Computed values

## Mo2As3 [C2/m]
r2SCAN meta-GGA results
shortest As–neighbor distance in the first coordination shell: 2.474 Å
longest As bond length in the first coordination shell: 2.600 Å

## Sr2Ni2As2N [C2/m]
r2SCAN meta-GGA results
shortest As–neighbor distance in the first coordination shell: 2.358 Å
longest As bond length in the first coordination shell: 2.383 Å

## Ga<sub>2</sub>PAs [Cm]
r2SCAN meta-GGA results
shortest As–neighbor distance in the first coordination shell: 2.434 Å
longest As bond length in the first coordination shell: 2.452 Å

## InB<sub>5</sub>P<sub>3</sub>As<sub>3</sub> [Cm]
r2SCAN meta-GGA results
shortest As–neighbor distance in the first coordination shell: 2.010 Å
longest As bond length in the first coordination shell: 2.498 Å

## Ga6PAs5 [C2]
HSE06 hybrid DFT results
shortest As–neighbor distance in the first coordination shell: 2.446 Å
longest As bond length in the first coordination shell: 2.462 Å

## In<sub>5</sub>Ga<sub>3</sub>As<sub>5</sub>Sb<sub>3</sub> [R3m], (0001) biaxial strain, ε = +2.4%
r2SCAN meta-GGA results
remark: doubtful: the differences between the cells may be largely numerical noise or rounding
shortest As–neighbor distance in the first coordination shell: 2.460 Å

## La<sub>4</sub>Pt<sub>2</sub>Pd<sub>2</sub>As<sub>3</sub>P [C2]
r2SCAN meta-GGA results
shortest As–neighbor distance in the first coordination shell: 2.527 Å
longest As bond length in the first coordination shell: 2.555 Å